Simulation summary

When a near-interface N vacancy complexed with 2 H atoms for Si3N4 on the polar faces of GaN (interface 1 between GaN (Ga face, (0001)) and amorphous Si3N4, 5.1 Å into the Si3N4) is calculated with DFT-r2SCAN (remark: one site in one model; the passivant doesn't stay bonded at the defect; this method missed its lab check), the N-H bond distance, charge state +2 is 1.035 Å, the harmonic wavenumber of the N-H stretching vibration for charge state +2 is 3205 cm-1, the anharmonic N-H stretch LVM frequency, charge state +2 is 3012 cm-1, the N-D stretch frequency in the harmonic approximation, charge state +2 is 2342 cm-1 and the anharmonic fundamental N–²H stretch wavenumber, charge state +2 is 2239 cm-1.